Calculated properties

bcc Mo Σ3 (112)[1-10] symmetric tilt grain boundary containing B solute, areal solute density 1/0.73 nm⁻² | r2SCAN meta-GGA (remark: not checked against measurements) | free-surface segregation energy from an interstitial site in bulk Mo (negative if bound) (solute at its most stable site on either fracture surface) -2.28 eV